Simulation summary

1. Cu2WSe4 (I-42m): DFT-HSE06 theoretical layer band gap 2.05 eV
2. Cu$_{2}$Se (C2/m): r²SCAN+rVV10 theoretical layer band gap 0.00 eV
3. CuAlTe2 (Pm): r²SCAN+rVV10 theoretical layer band gap 1.48 eV, theoretical layer band gap with spin-orbit coupling 1.33 eV
4. Sr2Bi2S5 (P-3m1): DFT-HSE06 theoretical layer band gap 2.24 eV
5. OsBr$_{2}$Cl$_{6}$ (P2$_{1}$/c): DFT-HSE06 theoretical layer band gap 1.58 eV
6. PtTe$_{2}$ (P-3m1): DFT-HSE06 theoretical layer band gap 1.05 eV
7. Pd$_{2}$GeO$_{6}$ (C2/m): DFT-HSE06 theoretical layer band gap 3.33 eV
8. Na$_{2}$MoO$_{2}$F$_{4}$·H$_{2}$O (P2$_{1}$2$_{1}$2$_{1}$): DFT-HSE06 theoretical layer band gap 5.38 eV
9. Sn$_{2}$In$_{2}$TlCl$_{7}$ (C2/m): DFT-HSE06 theoretical layer band gap 3.42 eV
10. KBr$_{2}$F$_{8}$ (C2/m): r²SCAN+rVV10 theoretical layer band gap 0.57 eV, theoretical layer least direct gap within one spin 1.25 eV
11. NiS$_{2}$ (R-3m): DFT-HSE06 theoretical layer band gap 1.05 eV
12. TaOBr$_{2}$ (C2/m): DFT-HSE06 theoretical layer band gap 1.87 eV
13. Mn$_{4}$Co$_{2}$CaO$_{12}$ (P1): DFT-HSE06 theoretical layer band gap 3.71 eV
14. Ga2AlTe3 (C2/m): DFT-HSE06 theoretical layer band gap 2.29 eV
15. AuTeCl (P21/c): r²SCAN+rVV10 theoretical layer band gap 1.67 eV, theoretical layer least direct gap 1.71 eV, theoretical layer band gap with spin-orbit coupling 1.63 eV
16. VAgP$_{2}$S$_{6}$ (P2/c): DFT-HSE06 theoretical layer band gap 1.79 eV
17. Mn$_{3}$PS$_{8}$ (R-3m): DFT-HSE06 theoretical layer band gap 0.27 eV
18. PtBr (R-3m): DFT-HSE06 theoretical layer band gap 1.94 eV
19. HfSe$_{3}$ (P2$_{1}$/m): DFT-HSE06 theoretical layer band gap 1.19 eV
20. Bi$_{3}$SCl$_{7}$ (P3m1): DFT-HSE06 theoretical layer band gap 3.39 eV
21. Sr(ClO2)2 (Ccce): r²SCAN+rVV10 theoretical layer band gap 3.36 eV, theoretical layer least direct gap 3.38 eV
22. VYSeS$_{3}$ (P-1): DFT-HSE06 theoretical layer band gap 2.13 eV
23. MgSe (R-3m): DFT-HSE06 theoretical layer band gap 4.18 eV
24. SiSeS (P2$_{1}$/c): DFT-HSE06 theoretical layer band gap 3.88 eV